First-principles data

| crystal | space group | case | functional | remark | result |
|---|---|---|---|---|---|
| tetragonal TiTaRuCo | P4mm | - | DFT-LDA | doubtful | volume 13.7 Å³/atom |
| molybdic oxide | - | sheet | HSE06@PBE | - | calculated band gap 3.24 eV |
| orthorhombic GeSiO4 | C2221 | +2% axial strain in the [001] direction | GGA-PBEsol | - | hole mass (harmonic mean over directions) 2.588 m_e; energy relative to the unstrained cell 0.532 meV/atom; uniaxial stress, positive in tension 0.835 GPa |
| monoclinic HfZrTa2Te8 | P2/m | -1.2% axial strain in the [010] direction | r2SCAN+D3(BJ) | - | calculated band gap 0.00 eV |